When a surface Hf atom (bonded to 6 O, and to O of the adsorbate; 3.2 Å below the adsorbate-free surface's top heavy atom) beside intact adsorbed iPrOH on am-HfO2 with a surface OH concentration of 6.7 per nm² (areal coverage of 0.84 per square nanometer) is calculated with r2SCAN ΔSCF on r2SCAN+rVV10 geometries (remark: its lab check passed, but had no case like this; one small patch, and a learned potential made the glass; less sure for a transition metal in a compound), the ΔEB(Hf 4f7/2) relative to the substrate line is 0.28 eV, the initial-state part of BE(Hf 4f7/2) − BE(substrate Hf 4f7/2) is 0.18 eV and the core-hole screening contribution to the Hf 4f7/2 BE shift relative to the substrate signal is 0.10 eV.